DFT results

* CuGaSnSe4 (I-4), (001) biaxial strain, ε = +1%: HSE06 V/N 25.7 A^3/atom
* Sr2CdPBi (Cmc21), on the lattice of Ca2CdPBi: HSE06 calculated band-gap energy 0.75 eV
* Pb2SO (Pmma): r2SCAN D_calc 8.830 g cm⁻³, average nearest-neighbor distance ⟨d_NN⟩ 2.691 angstrom, lattice parameter along the a axis 6.823 angstrom, b-axis lattice constant 3.867 angstrom, c-axis lattice parameter 6.593 angstrom, average of the 6 shortest interatomic distances from the Pb site 2.802 angstrom
* Sc3TiSn2N2 (P3m1): LDA N(E) within ~0.2 eV of E_F 0.402 states/eV per atom